Computed values

gas-phase reaction GeH3F → GeH2F + H / ωB97M-V//PBE0-D3(BJ) / bond dissociation enthalpy (BDE) at 298 K: 349.1 kJ mol⁻¹ / reaction Gibbs free energy at 298 K and 1 bar: 311 kJ mol⁻¹ / reaction Gibbs free energy at 500 K and 1 bar: 285 kJ mol⁻¹ / reaction Gibbs free energy at 700 K and 1 bar: 258 kJ mol⁻¹
gas-phase reaction Ru(PhEt)(cod) → Ru(cod) + PhEt, PhEt: ethylbenzene, cod: 1,5-cyclooctadiene / r2SCAN-D4//PBE0-D3(BJ) (remark: not checked against measurements) / bond dissociation enthalpy (BDE) at 298 K: 248.7 kJ mol⁻¹
the gas-phase reaction MgMe2 → MgMe + Me / PBE0-D3(BJ) (remark: not checked against measurements) / bond dissociation enthalpy (BDE) at 298 K: 251.7 kJ mol⁻¹ / molar reaction entropy Δ_rS_m at 298 K and 1 bar: 134 J/(mol K)
the gas-phase reaction MgCl(NHMe) → MgCl + NHMe / r2SCAN-D4//PBE0-D3(BJ) (remark: not checked against measurements) / bond dissociation enthalpy (BDE) at 298 K: 278.3 kJ mol⁻¹
gas-phase reaction La(C5Me5)3 → La(C5Me5)2 + C5Me5 / r2SCAN-D4//PBE0-D3(BJ) (remark: not checked against measurements; the functionals disagree widely) / bond dissociation enthalpy (BDE) at 298 K: 261.0 kJ mol⁻¹
the gas-phase reaction CHCl3 → CCl3 + H / r2SCAN-D4//PBE0-D3(BJ) / bond dissociation enthalpy (BDE) at 298 K: 364.1 kJ mol⁻¹
gas-phase reaction Sn(NMe2)3(OH) → Sn(NMe2)3 + OH / ωB97M(2)//PBE0-D3(BJ) (remark: not checked against measurements) / bond dissociation enthalpy (BDE) at 298 K: 368.5 kJ mol⁻¹
gas-phase reaction W(C2H4)(CO)5 → W(C2H4)(CO)4 + CO / PBE0-D3(BJ) (remark: this method missed its lab check) / bond dissociation enthalpy (BDE) at 298 K: 162.8 kJ mol⁻¹ / molar reaction entropy Δ_rS_m at 298 K and 1 bar: 156 J/(mol K)